{"formula": "RbCaRh₄P₄", "sg": "No. 123", "xc": "r2SCAN", "volume per atom [Å³ per atom]": 18.4}
{"formula": "BaBi₂O₆", "sg": "No. 162", "xc": "rev-vdW-DF2", "volume per atom [Å³ per atom]": 17.6}